Simulation summary

When a (1 1 0)-oriented surface of CsCl-type HfRu (6.9 Å film) is calculated with DFT (PBE), the mean nearest-neighbour (NN) spacing is 2.750 Å, the film thickness (nucleus to nucleus) is 4.562 Å and the shortest interatomic distance is 2.703 Å.

We ran PBE+D3(BJ) on a two-dimensional (2D) nanosheet of Sn4S5Se3 (space group Pm, #6) (1 layer) and found that its mean nearest-neighbour (NN) spacing is 2.614 Å, its vertical height h between the lowest and highest atoms is 3.315 Å, its lattice constant a is 3.728 Å and its b-axis lattice constant is 12.85 Å.

When the (11-20) surface of rhombohedral Bi (space group R-3m) (6.9 Å film) is calculated with DFT (PBE), the mean nearest-neighbour (NN) spacing is 2.951 Å, the film thickness (nucleus to nucleus) is 4.301 Å and the shortest interatomic distance is 2.855 Å.

When the (10-11) surface of hcp Rh (space group P63/mmc) (4.2 Å film) is calculated with DFT (PBE), the mean nearest-neighbour (NN) spacing is 2.588 Å, the film thickness (nucleus to nucleus) is 2.264 Å and the shortest interatomic distance is 2.516 Å.

When a sheet of WReSe4 (space group Cm) (2 layers) is calculated with PBE+D3(BJ), the mean nearest-neighbour (NN) spacing is 2.515 Å, the vertical height h between the lowest and highest atoms is 10.03 Å and the mean layer spacing is 6.444 Å.

We ran DFT (PBE) on a (11-20)-oriented surface of MoSiC2 (space group P63mc, #186) (4.7 Å film) and found that its mean nearest-neighbour (NN) spacing is 1.870 Å, its film thickness (nucleus to nucleus) is 3.260 Å and its shortest interatomic distance is 1.810 Å.

We ran DFT (PBEsol) on a (0 0 1)-oriented surface of C54 titanium disilicide (6.4 Å film) and found that its mean nearest-neighbour (NN) spacing is 2.530 Å, its film thickness (nucleus to nucleus) is 4.308 Å and its shortest interatomic distance is 2.512 Å.

When a (0 1 0)-oriented surface of In3Al2NAs4 (space group R3m, #160) (6.0 Å film) is calculated with DFT (PBEsol), the mean nearest-neighbour (NN) spacing is 2.386 Å, the film thickness (nucleus to nucleus) is 4.929 Å and the shortest interatomic distance is 2.082 Å.

We ran DFT (PBEsol) on a (11-20)-oriented surface of RuIr (space group R-3m, #166) (5.4 Å film) and found that its mean nearest-neighbour (NN) spacing is 2.537 Å, its film thickness (nucleus to nucleus) is 3.674 Å and its shortest interatomic distance is 2.530 Å.

We ran DFT (PBEsol) on a (1 0 0)-oriented surface of Zn5Se4Te (space group I-4m2, #119) (6.1 Å film) and found that its mean nearest-neighbour (NN) spacing is 2.419 Å, its film thickness (nucleus to nucleus) is 4.643 Å and its shortest interatomic distance is 2.389 Å.

We ran DFT (PBE) on a (111) slab of indium metal (In) (about 9 Å thick, with Sn for the outermost In) and found that its mean nearest-neighbour (NN) spacing is 3.130 Å, its vertical height h between the lowest and highest atoms is 6.730 Å and its nearest-neighbor distance between a substituted site and the rest of the film is 3.016 Å.

When a (0 1 0)-oriented surface of Hf2TaNbC4 (space group C2/m, #12) (6.4 Å film) is calculated with DFT (PBE), the mean nearest-neighbour (NN) spacing is 2.122 Å, the film thickness (nucleus to nucleus) is 4.770 Å and the shortest interatomic distance is 2.058 Å.

We ran DFT (PBE) on the (001) surface of ZnBi2O6 (space group P42/mnm) (19.9 Å film) and found that its mean nearest-neighbour (NN) spacing is 2.097 Å, its film thickness (nucleus to nucleus) is 18.71 Å and its shortest interatomic distance is 2.007 Å.

When a (11-20)-oriented surface of InAl2P3 (space group P3m1, #156) (8.0 Å film) is calculated with DFT (PBE), the mean nearest-neighbour (NN) spacing is 2.385 Å, the film thickness (nucleus to nucleus) is 6.827 Å and the shortest interatomic distance is 2.332 Å.

When a (0 1 0)-oriented surface of NbW2 (space group Cmmm, #65) (4.5 Å film) is calculated with DFT (PBE), the mean nearest-neighbour (NN) spacing is 2.634 Å, the film thickness (nucleus to nucleus) is 2.329 Å and the shortest interatomic distance is 2.553 Å.

When a (0001) slab of gadolinium sesquioxide (Gd2O3) (about 12 Å thick, with Se for the outermost O) is calculated with DFT (PBEsol), the mean nearest-neighbour (NN) spacing is 2.458 Å, the vertical height h between the lowest and highest atoms is 12.01 Å and the nearest-neighbor distance between a substituted site and the rest of the film is 2.698 Å.

When a (0 0 1)-oriented surface of Mg4ZnO5 (space group Immm, #71) (14.8 Å film) is calculated with DFT (LDA), the mean nearest-neighbour (NN) spacing is 2.042 Å, the film thickness (nucleus to nucleus) is 13.18 Å and the shortest interatomic distance is 1.974 Å.

We ran DFT (PBEsol) on a (11-20)-oriented surface of InGaS3 (space group R3c, #161) (9.5 Å film) and found that its mean nearest-neighbour (NN) spacing is 2.322 Å, its film thickness (nucleus to nucleus) is 9.384 Å and its shortest interatomic distance is 2.213 Å.

When the (100) surface of HfSi2 (space group Fddd) (6.3 Å film) is calculated with DFT (PBE), the mean nearest-neighbour (NN) spacing is 2.569 Å, the film thickness (nucleus to nucleus) is 5.000 Å and the shortest interatomic distance is 2.501 Å.

We ran DFT (PBEsol) on the (100) surface of TiMo (space group Cmmm) (4.7 Å film) and found that its mean nearest-neighbour (NN) spacing is 2.550 Å, its film thickness (nucleus to nucleus) is 2.976 Å and its shortest interatomic distance is 2.506 Å.

When a (11-20)-oriented surface of silver indium ditelluride (AgInTe2) (space group R3m, #160) (4.7 Å film) is calculated with DFT (PBE), the mean nearest-neighbour (NN) spacing is 2.747 Å, the film thickness (nucleus to nucleus) is 3.261 Å and the shortest interatomic distance is 2.726 Å.

We ran DFT (PBEsol) on a (1 0 0)-oriented surface of hafnium zirconate (HfZrO4) (space group I-4m2, #119) (4.0 Å film) and found that its mean nearest-neighbour (NN) spacing is 1.994 Å, its film thickness (nucleus to nucleus) is 3.824 Å and its shortest interatomic distance is 1.935 Å.

When a sheet of BiSbTe3 (space group P2/m) (1 layer) is calculated with PBE+D3(BJ), the mean nearest-neighbour (NN) spacing is 3.036 Å, the vertical height h between the lowest and highest atoms is 7.530 Å, the lattice constant a is 4.291 Å and the b-axis lattice constant is 7.454 Å.

When a (11-20)-oriented surface of platinum diantimonide (PtSb2) (space group P-3m1, #164) (3.9 Å film) is calculated with DFT (PBEsol), the mean nearest-neighbour (NN) spacing is 2.602 Å, the film thickness (nucleus to nucleus) is 2.133 Å and the shortest interatomic distance is 2.602 Å.